Within r2SCAN+U shifted to the HSE06 gap, FeInNpO6 (space group P42nm) is found to have an onset of direct absorption at 1 per μm of 3.17 eV, a theoretical onset above band gap of 0.29 eV, an onset of direct absorption at 10 per μm of 3.57 eV, a direct absorption at 589 nm of 0.00 per μm and an efficiency of an ideal solar cell 0.5 μm thick by direct absorption of 3.1 %.

MgScGaO₄ (space group Imma, #74) was studied in r2SCAN shifted to the HSE06 gap, where its onset of direct absorption at 1 per μm equals 4.84 eV, its theoretical onset above band gap equals 0.06 eV, its onset of direct absorption at 10 per μm equals 6.58 eV, its direct absorption at 589 nm equals 0.00 per μm and its efficiency of an ideal solar cell 0.5 μm thick by direct absorption equals 0.0 %.

Within r2SCAN+U shifted to the HSE06 gap, Ca2MoF8 (space group C2/m) is found to have an onset of direct absorption at 1 per μm of 4.60 eV, a theoretical onset above band gap of 1.46 eV, an onset of direct absorption at 10 per μm of 5.98 eV, a direct absorption at 589 nm of 0.00 per μm and an efficiency of an ideal solar cell 0.5 μm thick by direct absorption of 0.1 %.

Rb₃Sr₂SbO₆ (space group C2/m, #12) was studied in r2SCAN shifted to the HSE06 gap, where its onset of direct absorption at 1 per μm equals 4.24 eV, its theoretical onset above band gap equals 0.38 eV, its onset of direct absorption at 10 per μm equals 5.18 eV, its direct absorption at 589 nm equals 0.00 per μm and its efficiency of an ideal solar cell 0.5 μm thick by direct absorption equals 0.0 %.

Within r2SCAN+U shifted to the HSE06 gap, AmGe₂VO₇ (space group C2, #5) is found to have an onset of direct absorption at 1 per μm of 2.91 eV, a theoretical onset above band gap of 0.08 eV, an onset of direct absorption at 10 per μm of 3.23 eV, a direct absorption at 589 nm of 0.00 per μm and an efficiency of an ideal solar cell 0.5 μm thick by direct absorption of 5.1 %.

Within r2SCAN shifted to the HSE06 gap, matlockite-type PrOCl (remark: 4f levels left out) is found to have an onset of direct absorption at 1 per μm of 6.64 eV, a theoretical onset above band gap of 0.65 eV, an onset of direct absorption at 10 per μm of 6.86 eV, a direct absorption at 589 nm of 0.00 per μm and an efficiency of an ideal solar cell 0.5 μm thick by direct absorption of 0.0 %.

FeSbO₂Br (space group P2₁, #4) was studied in r2SCAN+U+rVV10 shifted to the HSE06 gap, where its onset of direct absorption at 1 per μm equals 3.50 eV, its theoretical onset above band gap equals 0.35 eV, its onset of direct absorption at 10 per μm equals 4.38 eV, its direct absorption at 589 nm equals 0.00 per μm and its efficiency of an ideal solar cell 0.5 μm thick by direct absorption equals 1.4 %.

Rb₃TlF₆ (space group I4/mmm, #139) was studied in r2SCAN shifted to the HSE06 gap, where its onset of direct absorption at 1 per μm equals 5.87 eV, its theoretical onset above band gap equals 0.94 eV, its onset of direct absorption at 10 per μm equals 6.14 eV, its direct absorption at 589 nm equals 0.00 per μm and its efficiency of an ideal solar cell 0.5 μm thick by direct absorption equals 0.0 %.